Formula & Symmetry & Case & Method & First inflection of the O K edge with a whole hole [eV] & First peak of the O K edge with a whole hole [eV] & Cross-section at the first peak of the O K edge with a whole hole [Mb] & Tallest peak of the O K edge with a whole hole [eV] \\
\hline
orthorhombic bismuth metasilicate & Cmc2$_{1}$, no. 36 & element: O, hole: whole & r²SCAN, with a whole hole & 532.1 & 532.7 & 1.065 & 532.7 \\
PrLuO$_{3}$ & Pnma, no. 62 & element: O, hole: whole & r²SCAN, with a whole hole & 532.2 & 532.7 & 1.330 & 532.7 \\
sinoite (disilicon dinitride oxide) & - & element: O, hole: whole & r²SCAN, with a whole hole & 535.9 & 536.4 & 1.692 & 536.4 \\
calcite-type aluminium orthoborate & - & element: O, hole: whole & r²SCAN, with a whole hole & 535.3 & 535.7 & 0.595 & 542.3 \\
CuTaO3F & P-1 & element: O, hole: whole & r²SCAN, with a whole hole & 531.1 & 529.68 & 0.183 & 531.6 \\
DyVO4 & I41/amd & element: O, hole: whole & r²SCAN, with a whole hole & 530.5 & 530.9 & 0.921 & 532.3 \\
MgSn(BO3)2 & R-3 & element: O, hole: whole & r²SCAN, with a whole hole & 533.2 & 535.1 & 0.682 & 542.9 \\
magnesium selenate (MgSeO$_{4}$) & Cmcm, no. 63 & element: O, hole: whole & r²SCAN, with a whole hole & 531.9 & 532.4 & 1.713 & 532.4 \\
BaSrZr$_{2}$O$_{6}$ & I4mm, no. 107 & element: O, hole: whole & r²SCAN, with a whole hole & 532.4 & 532.8 & 1.257 & 532.8 \\